First-principles data

With r²SCANh, we obtain for In2STeSe (Cc) (remark: doubtful: it includes the strain energy of another functional's geometry) a ΔE$_{mix}$ vs. Imm2 In$_2$STe$_2$ and Imm2 In$_2$SSe$_2$ of 3.803 meV per atom.